Calculated properties

With r2SCAN, we obtain for CoPa2S6 (#14) a magnetisation of 0.066 T.